Au$_{2}$MgSc$_{3}$ in #123, (101) surface plane, 13.0 Å film / r²SCAN / electron work function: 3.68 eV
RuCoGaGe in F-43m, (110) surface, 10.4 Å film / r²SCAN / electron work function: 4.81 eV
Pd$_{6}$ScSn$_{2}$ in #189, (10$\bar{1}$0) surface plane, 19.4 Å film / r²SCAN+SOC / electron work function: 4.68 eV
C$_{2}$NbTa in #141, (001) surface plane, 6.7 Å film / r²SCAN+SOC / electron work function: 3.49 eV
orthorhombic NbO$_{3}$Sr, (100) surface plane, 11.3 Å film / HSE / electron work function: 2.71 eV
AgBaPdZn in #160, (11$\bar{2}$0) surface plane, 6.7 Å film / rev-vdW-DF2 / electron work function: 3.36 eV
CaLa$_{2}$Mg in #99, (110) surface plane, 5.2 Å film / r²SCAN+SOC / electron work function: 2.71 eV
Ag$_{2}$HfZr, (110) thin film, about 7 Å thick, with Ti for the outermost Zr / HISS (remark: doubtful) / electron work function: 3.92 eV
Sr3Ca4 in I4/mmm, (001) surface, 15.1 Å film / r²SCAN / electron work function: 2.55 eV
LaMg$_{3}$, (0001) thin film, about 8 Å thick, with Ca for the outermost La / HSE / electron work function: 3.34 eV
diarsenic triselenide (As$_{2}$Se$_{3}$), Br incorporated on the Se sublattice (Br$_{Se}$) (3-fold site) in a sheet, 1 in 27 / HSE / electron work function: 4.80 eV
Ru$_{4}$Ti$_{5}$Zn in #123, (110) surface plane, 8.6 Å film / HSE / electron work function: 4.59 eV
BaCuGa$_{4}$Pt$_{2}$ in #166, (10$\bar{1}$0) surface plane, 4.9 Å film / r²SCAN / electron work function: 3.83 eV
FeGeRh$_{2}$, (100) thin film, about 8 Å thick (on the ordered crystal's own axes) / HSE12 / electron work function: 4.51 eV
CoFe$_{3}$Ni in #160, (11$\bar{2}$0) surface plane, 7.4 Å film / r²SCAN (remark: not the ground state) / electron work function: 4.13 eV
PtNi2 in C2/m, (100) surface, 11.6 Å film / GGA-PBEsol / electron work function: 4.93 eV
Cr$_{2}$Rh$_{3}$Zn in #123, (101) surface plane, 5.7 Å film / HSE / electron work function: 4.22 eV
Ga$_{2}$Mg$_{4}$N in #141, (110) surface plane, 4.5 Å film / DFT-LDA / electron work function: 3.91 eV
S$_{3}$Sc$_{2}$Y in #164, (10$\bar{1}$0) surface plane, 12.9 Å film / HSEsol+SOC / electron work function: 3.72 eV
MoTi$_{5}$ in #2, (001) surface plane, 13.2 Å film / GGA-PBEsol / electron work function: 4.36 eV
CoFeSi, (010) thin film, about 7 Å thick / GGA-PBEsol / electron work function: 4.96 eV
LaNi$_{2}$PSn in #129, (100) surface plane, 4.3 Å film / r²SCAN / electron work function: 3.89 eV
phi-AgIn$_{2}$, (100) surface plane, 13.6 Å film / r²SCAN / electron work function: 4.10 eV
CoGaTi$_{2}$ in #123, (110) surface plane, 9.8 Å film / DFT-LDA / electron work function: 4.36 eV